{"formula": "Al3Nb on amorphous Al2O3", "xc": "DFT-r2SCAN", "remark": "a learned potential made the glass", "work function of the parted electrode [eV]": 4.23, "unrelaxed work of separation [J/m²]": 1.63}
{"formula": "Tc3Ti on top of HfO2", "xc": "DFT-r2SCAN", "remark": "a learned potential made the glass", "work function of the parted electrode [eV]": 3.97, "unrelaxed work of separation [J/m²]": 2.91}
{"formula": "Ir3Nb on top of ZrO2", "xc": "DFT-r2SCAN", "remark": "a learned potential made the glass", "work function of the parted electrode [eV]": 4.45, "unrelaxed work of separation [J/m²]": 2.78}
{"formula": "MoSi on amorphous HfO2", "xc": "DFT-r2SCAN", "remark": "a learned potential made the glass", "work function of the parted electrode [eV]": 4.42, "unrelaxed work of separation [J/m²]": 1.60}
{"formula": "Sr3Ru on amorphous ZrO2", "xc": "DFT-r2SCAN", "remark": "a learned potential made the glass", "work function of the parted electrode [eV]": 2.61}
{"formula": "NbSn on top of ZrO2", "xc": "DFT-r2SCAN", "remark": "a learned potential made the glass", "work function of the parted electrode [eV]": 4.28, "unrelaxed work of separation [J/m²]": 0.696}
{"formula": "TaZr on top of HfO2", "xc": "DFT-r2SCAN", "remark": "a learned potential made the glass", "work function of the parted electrode [eV]": 3.52, "unrelaxed work of separation [J/m²]": 3.41}
{"formula": "AuRu on amorphous HfO2", "xc": "DFT-r2SCAN", "remark": "a learned potential made the glass", "work function of the parted electrode [eV]": 4.86, "unrelaxed work of separation [J/m²]": 0.593}
{"formula": "Ba3Al on top of HfO2", "xc": "DFT-r2SCAN", "remark": "a learned potential made the glass", "work function of the parted electrode [eV]": 2.32}
{"formula": "Ru on top of Al2O3", "xc": "DFT-r2SCAN", "remark": "a learned potential made the glass", "work function of the parted electrode [eV]": 4.49, "unrelaxed work of separation [J/m²]": 1.60}
{"formula": "IrSi on top of Al2O3", "xc": "DFT-r2SCAN", "remark": "a learned potential made the glass", "work function of the parted electrode [eV]": 4.84, "unrelaxed work of separation [J/m²]": 1.64}
{"formula": "SbZr on top of ZrO2", "xc": "DFT-r2SCAN", "remark": "a learned potential made the glass", "work function of the parted electrode [eV]": 3.58, "unrelaxed work of separation [J/m²]": 1.72}
{"formula": "Ir3Mo on top of HfSiO4", "xc": "DFT-r2SCAN", "remark": "a learned potential made the glass", "work function of the parted electrode [eV]": 4.67, "unrelaxed work of separation [J/m²]": 1.35}
{"formula": "IrSc on top of Al2O3", "xc": "DFT-r2SCAN", "remark": "a learned potential made the glass", "work function of the parted electrode [eV]": 3.00, "unrelaxed work of separation [J/m²]": 3.16}
{"formula": "Lu3Zr on top of ZrO2", "xc": "DFT-r2SCAN", "remark": "a learned potential made the glass", "work function of the parted electrode [eV]": 3.17, "unrelaxed work of separation [J/m²]": 4.80}
{"formula": "PdZr on top of ZrO2", "xc": "DFT-r2SCAN", "remark": "a learned potential made the glass", "work function of the parted electrode [eV]": 3.58, "unrelaxed work of separation [J/m²]": 3.65}